First-principles data

Calculations on a Br-on-S substitution (site 5 of 5) in Pb2Sn2HgS5 (Cm) (1 of 15 replaced) with hybrid DFT (HSE06) (remark: doubtful: it includes the strain energy of another functional's geometry) yield an energy of substitution of 0.20 eV.